a-InGaZnO4 (low density, 5.24 g/cc), In atom (bonded to 5 O; 3.99 Å from the defect) at interstitial H (charge -1; as a hydroxyl; nearest metals Zn at 2.7 Å, In at 2.8 Å, Ga at 2.8 Å, In at 3.0 Å and Zn at 3.1 Å)
functional: r2SCAN meta-GGA
remark: not checked against measurements; a learned potential made the glass; metals trap two of the electrons, and in HSE06 such forms are almost never as stable as charge +1; includes a lasting rearrangement of the glass; without the cell's charged background, about 0.2 eV higher per unit of positive charge; with the core hole its sign may differ
initial-state In 1s core-level binding energy shift relative to the In average in the defect-free film: -0.13 eV
initial-state contribution to the In 1s binding energy shift, referenced to the same atom with no defect present: 0.02 eV

tetragonal BaTiO3 (space group #99), germanium replacing barium
functional: r2SCAN with HSE06 band edges
remark: the perfect host is probably unstable at 0 K; a charge may not be stable
zero-phonon line (ZPL) for hole capture at q = 0: 1.74 eV
relaxation energy for hole capture in charge state 0: 1.24 eV
mean phonon energy ħω for hole capture at q = 0: 37 meV
lower limit on the Huang–Rhys factor for hole capture by a center of charge 0: 33.4
classical NMP hole-capture barrier (initial charge state 0): 0.05 eV

a-InGaO (In:Ga = 3:1), O atom (bonded to 2 In and 1 Ga; 3.89 Å from the defect) at an O vacancy holding two H (charge +2; as one H on metal and a hydroxyl; the missing O was bonded to 2 In and 2 Ga; nearest metals Ga at 2.0 Å, In at 2.2 Å, Ga at 2.2 Å, In at 2.7 Å and Ga at 3.4 Å)
functional: r2SCAN meta-GGA
remark: such values missed their lab check; a learned potential made the glass
¹⁷O quadrupolar coupling constant C_Q: 4.70 MHz
electric-field-gradient (EFG) asymmetry η: 0.67

interstitial B at the (112)[1-10] symmetric tilt grain boundary in C11b MoSi2, 4.89 solute atoms per nm²
functional: PBEsol + Landauer transport
remark: the same calculation in r2SCAN missed its lab check on pure metals' clean boundaries; the functionals differ widely on the added resistance; may not be converged; sensitive to the cell, as the crystal has few channels
solute-induced increase in specific grain boundary resistance: -3.3 fΩ m²
RA: 10.4 fΩ m²
electron reflection coefficient R (mean): 60.1 %
area-normalized Landauer conductance: 0.05771 ×10¹⁵ S/m²

reaction AlH3(N(CH3)3)* → AlH3* + N(CH3)3* on Al/Ni-terminated NiAl(110) precovered with 3.2 CH2CHCH2 per nm², 0.94 nm² cell
functional: harmonic transition-state theory on RPBE//rev-vdW-DF2
remark: only an estimate, as no saddle converged; may be too fast, as any rise to the separated fragments isn't counted
log10(kf/s⁻¹) at 200 °C: 13.0
log10(kf/s⁻¹) at 300 °C: 13.1
log10(kf/s⁻¹) at 400 °C: 13.1
common logarithm of the reaction probability per surface collision from the gas phase at 300 °C, layer blocking not included: -4.7

a-InGaO (In:Ga = 1:5), In atom (neighbours O at 2.13, 2.16, 2.20, 2.25 and 2.39 Å; nearest metal Ga at 3.00 Å; 2.0 Å from the defect) with the most spin in its sphere at an O vacancy (charge +1; the missing O was bonded to 1 In and 2 Ga; nearest metals In at 2.0 Å, Ga at 2.0 Å, Ga at 3.1 Å, Ga at 3.1 Å and Ga at 3.5 Å)
functional: LAK on r2SCAN geometries
remark: not checked against measurements; a learned potential made the glass; the isotropic part lacks core polarization; this form is never the stable one in HSE06
¹¹⁵In isotropic hyperfine coupling constant: 2885 MHz
¹¹⁵In hyperfine interaction along the principal axis of weakest coupling: 2822 MHz
¹¹⁵In hyperfine coupling tensor principal component (intermediate in magnitude): 2826 MHz
¹¹⁵In hyperfine interaction along the principal axis of strongest coupling: 3008 MHz

4H-SiC (space group P63mc), C on Si's site next to a vacancy of Si, 4H polytype, charge -3, spin 1/2, on the hexagonal site of Si and the quasi-cubic site of Si, about Cs symmetry, nucleus: C with 3 Si at 1.77 to 1.78 Å, 3.42 Å from the atom with the most spin, mean of 2 alike
functional: PBEsol on HSE06 geometries
isotropic ¹³C hyperfine coupling constant: 11.6 MHz
axial component b of the carbon-13 hyperfine tensor (A∥ = a + 2b): 5.13 MHz
spin density integrated over the atom's Voronoi cell: 0.058 electrons

CH3CN* + O* → CH2CN* + OH* step on the (110) surface of Mo
functional: harmonic transition-state theory on rev-vdW-DF2
remark: this method missed its lab check on barriers
log10 of the forward rate constant in s⁻¹ at 200 °C, per site at unit coverages: -5.6
log10 of the forward rate constant in s⁻¹ at 300 °C, per site at unit coverages: -2.4
log10 of the forward rate constant in s⁻¹ at 400 °C, per site at unit coverages: -0.1
log10 of the backward rate constant in site⁻¹ s⁻¹ at 300 °C and unit coverages: 9.4

N(CH3)2(ads) on TiSi2(111) (C54 phase, Si termination) with a precoverage of 17.6 Si/nm², 1.36 nm² cell
functional: r2SCAN+rVV10//rev-vdW-DF2
remark: the same calculation in rev-vdW-DF2 missed its lab check on clean surfaces; the surface itself rearranges; the layer rearranges into a lower form than its reference; the layer has a lower arrangement that the search missed; the search may have missed a lower arrangement of the layer
formation energy relative to CH4(g), NH3(g) and H2(g): 0.81 eV
shift in adsorption energy vs. the clean surface (positive if weaker): -0.33 eV

gaseous GeO(OH)⁺, singlet, cation of: hydroxooxogermanium
functional: ωB97X-D3(BJ)
minimum Ge–O distance between central atom and ligand: 1.590 Å
longest Ge(center)–O(ligand) distance: 1.672 Å
angle between two Ge–O bonds: 173 degrees

amorphous Ga2O3, O atom (bonded to 3 Ga at 1.81 to 2.03 Å), defect-free, quenched sample 3
functional: r2SCAN with semicore states
remark: such values missed their lab check; a learned potential made the glass
¹⁷O quadrupolar coupling constant C_Q: 4.76 MHz

wurtzite AlN with Gd on 8.33% of the cation sites, (0001) film at 0% biaxial strain, one quasi-random Al44Gd4N48 cell
functional: r2SCAN+rVV10
remark: not checked against measurements
ε11^S (static, ⊥ c): 8.57
ε∥(0) for E ∥ c at fixed strain: 10.30

dehydrogenation of Hacac* to acac* and H* over Ru(10-15), Hacac: acetylacetone (enol), acac: acetylacetonate
functional: harmonic transition-state theory on r2SCAN+rVV10//rev-vdW-DF2
remark: the same calculation in rev-vdW-DF2 missed its lab check on barriers
log10(kf/s⁻¹) at 200 °C: 7.4
log10(kf/s⁻¹) at 300 °C: 8.4
log10(kf/s⁻¹) at 400 °C: 9.1
log10 of the backward rate constant in site⁻¹ s⁻¹ at 300 °C and unit coverages: 1.3
log10 of the probability of reaction per surface impingement from the gas at 300 °C: 0.0

gas-phase reaction CH3C(CH2)OH → CH2CCH2 + H2O
functional: optB88-vdW//PBE0-D3(BJ)
remark: the same calculation in ωB97M-V missed its lab check on main-group barriers
ΔH‡_298 (single step): 302.2 kJ/mol

transition state of the gas-phase ligand metathesis of SiCl4 with Al(C2H5)3 yielding SiCl3CH2CH3 and Al(C2H5)2Cl, singlet path
functional: ωB97X-D3(BJ)
bond-forming Al···Cl distance: 2.35 Å
MBO of the forming Al–Cl bond: 0.48

gas-phase DI channel e⁻ + ReOF5 → 2e⁻ + ReOF4⁺ + F
functional: B2GP-PLYP-D3(BJ)//ωB97X-D3(BJ)
remark: not checked against measurements
thermochemical threshold Eth(0 K): 13.20 eV